Simulation summary

With GGA-PBEsol, we obtain for CaSc3 (space group #187) a density of states within about 0.2 eV of the Fermi level of 1.796 states/eV per atom, a mean Fermi velocity of 1.290 10⁵ m/s, a shear modulus (Hill average) of 20.68 GPa, a Young's modulus (Hill average) of 53.11 GPa, an elastic constant C11 of 78.59 GPa and an elastic constant C12 of 31.36 GPa.
With r²SCAN, we obtain for A15 Mo3Sn (space group Pm-3n) an electron-phonon coupling constant λ of 0.470 and an electrons' mean free path at 300 K of 5.689 nm.